DFT results

* rhombohedral GaAl₃BAs₅ (space group R3m): r²SCAN+D3(BJ)-ATM formation enthalpy -0.3 eV per atom
* V4Se3S5 (space group Cm): vdW-DF2 total magnetic moment per atom 0.3 μB/atom
* rhombohedral Cs₄BeAs₂ (space group R3̄m): PET-OMat-S (machine-learned potential) C44 4.50 GPa, ν (Hill average) 0.283, longitudinal sound speed in the polycrystalline material 2.287 km/s, polycrystalline shear wave velocity 1.258 km/s, elastic-constant Debye temperature T_D 117.7 K
* orthorhombic VPd₂ (space group Immm), under uniaxial strain of -2.4% in the [001] direction: DFT-r2SCAN DOS near E_F (about ±0.2 eV) 0.806 states/eV per atom, Fermi velocity averaged over the Fermi surface 4.215 10⁵ m/s, energy relative to the unstrained structure 5.056 meV atom⁻¹, tension-positive uniaxial stress -4.974 GPa
* Ti3NbRu (space group R3m): SCAN (remark: doubtful: it includes the strain energy of another functional's geometry) formation enthalpy -0.4 eV per atom
* rhombohedral GaAlSb₂ (space group R3m), under biaxial strain of -1.2% in the (0001) plane: MS0 energy relative to the unstrained structure 3.110 meV atom⁻¹, average in-plane stress (tensile positive) -1.573 GPa
* triclinic ZrAuCl₆ (space group P1̄): HSE06+D3(BJ) volume 25 Å3/atom
* trigonal YScAlN₃ (space group P3m1): DFT-HSE06 calculated bandgap energy 1.3 eV